HSE06 gives the (100) surface of LaAu2Zn2 [I4/mmm] (4.1 Å film) (remark: doubtful) a DOS within ~0.2 eV of EF of 0.583 states/eV per atom.
vdW-DF-C09 gives PtSeTe [P-3m1] a DOS within ~0.2 eV of EF of 0.356 states/eV per atom.
r²SCAN gives the (100) face of LuZnSn2 [P4/nmm] (4.3 Å thin film) (remark: doubtful) a DOS within ~0.2 eV of EF of 0.460 states/eV per atom.
HISS predicts that the (110) face of Ti3Mo2Pt [P4/mmm] (8.9 Å thin film) has a DOS within ~0.2 eV of EF of 0.704 states/eV per atom.
r2SCAN+SOC gives BaCaPt [P4/nmm] (remark: doubtful) a DOS within ~0.2 eV of EF of 0.494 states/eV per atom.
LDA gives a (10-10)-oriented slab of ScZr2N3 (around 11 Å thick, {211} surface in the parent cubic setting, substitutional P on the outermost N sites) a DOS within ~0.2 eV of EF of 0.423 states/eV per atom.
r2SCAN+SOC gives the (10-10) face of Pt3B2 [R-3c] (3.4 Å thin film) a DOS within ~0.2 eV of EF of 0.297 states/eV per atom.
HSE06 predicts that the (110) face of Sc3Ni2Ga [P4/mmm] (9.0 Å thin film) has a DOS within ~0.2 eV of EF of 0.531 states/eV per atom.
LDA predicts that the (100) surface of Zr6MoAg [C2/m] (4.7 Å film) has a DOS within ~0.2 eV of EF of 1.216 states/eV per atom.
r²SCAN gives the (10-10) face of Y3NiIn3Sn2 [P-62m] (19.5 Å thin film) a DOS within ~0.2 eV of EF of 0.480 states/eV per atom.
r²SCAN gives the (110) face of V5Cr3 [P4/mmm] (4.1 Å thin film) (remark: doubtful) a DOS within ~0.2 eV of EF of 1.522 states/eV per atom.
r2SCAN+D3(BJ) predicts that the (101) face of YB2C2 [I4/mcm] (8.5 Å thin film) has a DOS within ~0.2 eV of EF of 0.172 states/eV per atom.
HSE06 gives a (110)-oriented slab of W2IrRh (approx. thickness 8 Å, Ni instead of the outermost Rh) a DOS within ~0.2 eV of EF of 0.555 states/eV per atom.
HSE06 gives the (100) face of BaRh2Zn2 [I4/mmm] (4.5 Å thin film) (remark: doubtful) a DOS within ~0.2 eV of EF of 0.418 states/eV per atom.
LDA predicts that MnFe3 [P4/mmm] has a DOS within ~0.2 eV of EF of 1.176 states/eV per atom, a Fermi-surface average of vF of 2.318 10⁵ m/s, a degree of spin polarisation around EF of 40.11 % and a maximum spin magnetic moment on a single atom of 2.206 μB.
HSE06 predicts that the (001) face of Zr3CoGe2 [Pnma] (5.2 Å thin film) has a DOS within ~0.2 eV of EF of 0.555 states/eV per atom.
PBEsol gives the (010) face of Ta5Co [Cmmm] (19.9 Å thin film) a DOS within ~0.2 eV of EF of 1.003 states/eV per atom.
r2SCAN+rVV10 gives the (11-20) face of La6Co2Pd [P-31m] (7.0 Å thin film) a DOS within ~0.2 eV of EF of 1.050 states/eV per atom.
optB88-vdW predicts that L12 Pt3Ag has a DOS within ~0.2 eV of EF of 0.914 states/eV per atom.
BEEF-vdW gives Mg6Si2N [Fm-3m] a DOS within ~0.2 eV of EF of 0.415 states/eV per atom, a shear modulus (VRH average) of 40.31 GPa, a VRH-averaged elastic modulus E of 100.1 GPa, a C11 of 102.7 GPa, a C12 of 45.66 GPa and a C44 of 50.81 GPa.
HSEsol gives the (010) face of ordered CaGa1.5Al0.5 [Cm] (9.0 Å thin film) a DOS within ~0.2 eV of EF of 0.403 states/eV per atom.
r²SCAN gives NiAu3 [P4/mmm] a DOS within ~0.2 eV of EF of 0.512 states/eV per atom and a Fermi-surface average of vF of 5.638 10⁵ m/s.
r²SCAN gives the (100) surface of NbPt6Ni2 [C2/m] (11.0 Å film) a DOS within ~0.2 eV of EF of 0.847 states/eV per atom.
LDA gives the (110) face of V2MoRu3 [P4/mmm] (8.2 Å thin film) a DOS within ~0.2 eV of EF of 1.072 states/eV per atom.
HSE06 gives InAuNiSn [C2/m] a DOS within ~0.2 eV of EF of 0.376 states/eV per atom.
PBEsol predicts that the (10-10) face of MgRh2 [P6_3/mmc] (13.2 Å thin film) has a DOS within ~0.2 eV of EF of 0.869 states/eV per atom.
r²SCAN predicts that the (001) face of Ba4InO [I4_1/a] (18.0 Å thin film) has a DOS within ~0.2 eV of EF of 1.009 states/eV per atom.
r²SCAN predicts that the (100) face of Fe2Pd3Ni [C2/m] (7.9 Å thin film) has a DOS within ~0.2 eV of EF of 0.614 states/eV per atom, a degree of spin polarisation around EF of -53.48 % and a maximum spin magnetic moment on a single atom of 3.514 μB.
HSE12s predicts that the (110) surface of Ti3MoRh2 [P4/mmm] (8.8 Å film) has a DOS within ~0.2 eV of EF of 0.565 states/eV per atom.
r²SCAN gives the (010) surface of TiCo2NiSi2 [P21/m] (3.6 Å film) a DOS within ~0.2 eV of EF of 0.849 states/eV per atom.
MS-PBEl predicts that the (010) face of RuCoCu2Al5 [Imm2] (12.3 Å thin film) has a DOS within ~0.2 eV of EF of 0.468 states/eV per atom, a degree of spin polarisation around EF of -4.95 % and a maximum spin magnetic moment on a single atom of 1.493 μB.
HISS gives the (11-20) surface of TaWCN [P-6m2] (4.4 Å film) a DOS within ~0.2 eV of EF of 0.545 states/eV per atom.